Calculated properties

PBE+D3(BJ) gives TiPtS4 in P-3m1 an elastic constant C33 of 42.97 GPa, an elastic constant C44 of 25.77 GPa and a Poisson's ratio (Hill average) of 0.204.
GFN1-xTB (tight binding) gives SnSi5C6 in P3m1 (-3.6% biaxial strain in the (10-10) plane, other dimensions held) an electron effective mass of 0.78 m_e.
vdW-DF-cx gives Ba2TiTaO6 (barium titanium tantalum oxide) in P4/mmm ((001) plane strained biaxially by -1.5%) a density of states within about 0.2 eV of the Fermi level of 0.207 states/eV per atom, an energy relative to the unstrained cell of 7.762 meV/atom and a mean in-plane stress, positive in tension of -6.445 GPa.
r2SCAN+D3(BJ) gives ordered W0.5Mo0.5S0.75Se1.25 in Cm ((100) plane strained biaxially by +2%) a lattice constant a of 26.02 Å, a lattice constant b of 3.315 Å, a lattice constant c of 5.742 Å, a density of 7.222 g/cm³, a mean distance to the nearest neighbour of 2.470 Å and a shortest distance from S to its first shell of neighbours of 2.416 Å.
rev-vdW-DF2 predicts that ordered W0.5Mo0.5Te2 in P-3m1 (under uniaxial strain of -1% in the [0001] direction) has an energy relative to the unstrained cell of 0.436 meV/atom and a uniaxial stress, positive in tension of -0.497 GPa.
PBEsol+D3 gives the Rb-Au-Tl compound RbAu4Tl6 in P-6m2 (remark: doubtful: it includes the strain energy of another functional's geometry) a formation energy of -0.1 eV/atom.
B3LYP+D3(BJ)-ATM predicts that ScCu2InO4 (scandium copper indium oxide) in C2/m has a theoretical smallest direct gap of 3.136 eV.
HSE06 predicts that Hf2WVO8 (hafnium tungsten vanadium oxide) in Cmmm ((100) plane strained biaxially by +2%) has a largest spin moment on one atom of 2.526 μB.
PET-MAD-S 1.6 (machine-learned potential) predicts that HgSiN2 in P3m1 has a volume of 12 Å³/atom.
LDA predicts that diopside (CaMgSi2O6) ((001) plane strained biaxially by -1%) has an energy relative to the unstrained cell of 1.997 meV/atom and a mean in-plane stress, positive in tension of -2.675 GPa.
LAK gives ZrSnSe4 (zirconium tin selenide) in P-3m1 ((0001) plane strained biaxially by +1%) a theoretical band gap of 0.8 eV.
PET-OMAD-S (machine-learned potential) gives SiGe5 in I-4m2 (at 1.5 GPa) a lowest optical phonon at the zone centre (negative if imaginary) of 72.57 cm⁻¹.
PBEsol predicts that ZnSiO3 in C2/m has a shortest distance from Zn to its first shell of neighbours of 1.898 Å and a longest distance from Zn to its first shell of neighbours of 2.001 Å.
r²SCAN gives ZrMoGeSi3 in Amm2 (-2.25% uniaxial strain along [100]) a density of states within about 0.2 eV of the Fermi level of 0.361 states/eV per atom.
PBEsol predicts that D019 Ti3Ga in P63/mmc (+0.75% biaxial strain in the (0001) plane) has a lattice constant a of 5.662 Å, a lattice constant c of 4.575 Å, a density of 5.577 g/cm³, a mean distance to the nearest neighbour of 2.776 Å, a shortest distance from Ga to its first shell of neighbours of 2.791 Å and a longest distance from Ga to its first shell of neighbours of 2.831 Å. Measurements on unstrained Ti3Ga (Ni3Sn type, P63/mmc) find a = 5.75 Å.
HSE06 gives Al3As2Sb in Imm2 a theoretical band gap of 1.8 eV.
PBEsol gives LaScNb2O8 (lanthanum scandium niobium oxide) in I-4 (under uniaxial strain of +1.5% in the [001] direction) a lattice constant a of 5.170 Å, a lattice constant c of 11.08 Å, a density of 5.582 g/cm³, a mean distance to the nearest neighbour of 1.949 Å, a shortest distance from Nb to its first shell of neighbours of 1.873 Å and a longest distance from Nb to its first shell of neighbours of 1.874 Å.
TPSS predicts that Pt4GeSi3 in Cmc21 (+1% biaxial strain in the (001) plane) has a density of states within about 0.4 eV of the Fermi level of 0.269 states/eV per atom.
PBE gives a two-dimensional crystal of ordered W0.5Mo0.5Se2 an ionization potential of 5.1 eV.
PBE predicts that PtPd3Si4 (platinum palladium silicide) in P4mm has a formation energy of -0.5 eV/atom.
HSE06@PBE predicts that Al2CS in R3m (-3.6% biaxial strain in the (0001) plane, other dimensions held) has a theoretical band gap of 1.5 eV.
PBE gives V2Ru3Sb4 (vanadium ruthenium antimonide) in P6_3/mmc a formation energy of 0.1 eV/atom.
PBE gives TiSi2NbC4 in P3m1 ((0001) plane strained biaxially by -0.8%) a theoretical band gap of 0.0 eV.
LDA gives a two-dimensional crystal of ordered GaTe0.5Se0.25S0.25 (uniaxial strain of +1% parallel to the shortest primitive vector) a theoretical smallest direct gap of 1.557 eV.